We ran hybrid DFT (HSE06) on MgLa₂ZrO₆ (0 1 0) in No. 14 (5.8 Å thin film) and found that its surface energy is 1.11 J/m².

When La₄HfAs₅ (1 0 0) in No. 79 (9.4 Å thin film) is calculated with DFT-PBEsol, the surface energy is 0.99 J/m².

We ran DFT (r2SCAN) on BaScIrO₆ (112̄0) in No. 149 (10.6 Å thin film) and found that its surface energy is 0.65 J/m².

We ran MACE-MPA-0 (machine-learned potential) on Hf₂PdP₂ (101̄0) in No. 194 (13.5 Å thin film) and found that its surface energy is 1.70 J/m².

When Fr₂PdBr₆ (1 1 1) in No. 225 (6.2 Å thin film) is calculated with hybrid DFT (HSE06), the surface energy is 0.06 J/m².

When FrNa₂AsS₄ (1 0 0) in No. 121 (3.6 Å thin film) is calculated with DFT-PBEsol, the surface energy is 0.27 J/m².

We ran SevenNet-l3i5 (machine-learned potential) on Nb₄Mo (1 1 0) in No. 87 (10.3 Å thin film) and found that its surface energy is 2.25 J/m².

When the (010) surface of CuCdAlS3 in Cm (7.6 Å film) is calculated with r²SCAN+D3(BJ)-ATM (remark: doubtful: it includes the strain energy of another functional's geometry), the surface energy is 0.62 J/m².

We ran DFT-PBEsol on In₂GaAlS₆ (0 1 0) in No. 15 (7.8 Å thin film) and found that its surface energy is 0.30 J/m².

We ran optB88-vdW on the (010) surface of Ti2VSi2Ge in Cmmm (10.7 Å film) (remark: doubtful: it includes the strain energy of another functional's geometry) and found that its surface energy is 1.18 J/m².

When the (110) surface of Hf5Mn4Ga in P4/mmm (4.5 Å film) is calculated with DFT (r2SCAN), the surface energy is 1.66 J/m².

We ran DFT (LDA) on Ca₄Sn₂N (0 0 1) in No. 141 (7.2 Å thin film) (remark: doubtful: it includes the strain energy of another functional's geometry) and found that its surface energy is 0.73 J/m².

We ran DFT (r2SCAN) on Y₅CuTe₄ (1 1 0) in No. 87 (20.1 Å thin film) and found that its surface energy is 0.57 J/m².

We ran PET-OMAD-S (machine-learned potential) on the (100) surface of Ag2AsSe3 in Imm2 (9.1 Å film) and found that its surface energy is 0.22 J/m².

We ran AM05 on Ti₄TaRu₅ (1 1 0) in No. 123 (6.5 Å thin film) (remark: doubtful: it includes the strain energy of another functional's geometry) and found that its surface energy is 2.90 J/m².

When ScHfCu (1 0 0) in No. 129 (4.7 Å thin film) is calculated with DFT (r2SCAN), the surface energy is 1.84 J/m².

We ran DFT-PBEsol on TaRuCoZn (1 1 0) in No. 216 (4.2 Å thin film) and found that its surface energy is 2.50 J/m².

When the (010) surface of MgCdTe2 in C2/m (6.3 Å film) is calculated with r²SCAN+D4+SOC (remark: doubtful: it includes the strain energy of another functional's geometry), the surface energy is 0.66 J/m².

When HfNbN₂ (1 0 0) in No. 57 (12.2 Å thin film) is calculated with DFT (r2SCAN), the surface energy is 2.59 J/m².

When Sr₂FeNbO₆ (0 1 0) in No. 14 (8.3 Å thin film) is calculated with DFT (r2SCAN) (remark: not the ground state), the surface energy is 1.25 J/m².

We ran DFT (LDA) on Au₆Cu₇ (101̄1) in No. 166 (12.6 Å thin film) (remark: doubtful: it includes the strain energy of another functional's geometry) and found that its surface energy is 1.82 J/m².

We ran hybrid DFT (HSE06) on Au₂Ag (1 0 0) in No. 63 (4.1 Å thin film) (remark: doubtful: it includes the strain energy of another functional's geometry) and found that its surface energy is 0.95 J/m².

When CsRhSe₂ (112̄0) in No. 164 (11.6 Å thin film) is calculated with DFT-PBEsol, the surface energy is 0.51 J/m².

We ran DFT (r2SCAN) on ordered Hg₀.₅Mg₀.₅Te (112̄0) in No. 160 (9.2 Å thin film) and found that its surface energy is 0.26 J/m².

When InGaSSe (1 0 0) in No. 10 (18.9 Å thin film) is calculated with DFT-PBEsol, the surface energy is 0.43 J/m².

When Mg₂Au₃Ag₃ (1 0 0) in No. 71 (9.6 Å thin film) is calculated with PET-OMat-S (machine-learned potential), the surface energy is 0.69 J/m².

When the (110) surface of TaNbVW in F-43m (11.2 Å film) is calculated with PET-OMat-S (machine-learned potential), the surface energy is 2.36 J/m².

We ran DFT-PBEsol on Ni₃Ga₂Al (112̄0) in No. 164 (8.1 Å thin film) and found that its surface energy is 1.47 J/m².

We ran SevenNet-l3i5 (machine-learned potential) on AuCoS₂ (112̄0) in No. 194 (8.3 Å thin film) and found that its surface energy is 0.52 J/m².

When SrAuP (1 0 0) in No. 109 (10.7 Å thin film) is calculated with SG4 (remark: doubtful: it includes the strain energy of another functional's geometry), the surface energy is 0.94 J/m².

We ran PET-OMat-S (machine-learned potential) on Ti₃Co₅Al₂ (1 1 0) in No. 123 (4.1 Å thin film) and found that its surface energy is 1.86 J/m².

We ran DFT (LDA) on the (110) surface of Sc5ZrIn4 in P4/mmm (7.0 Å film) (remark: doubtful: it includes the strain energy of another functional's geometry) and found that its surface energy is 1.38 J/m².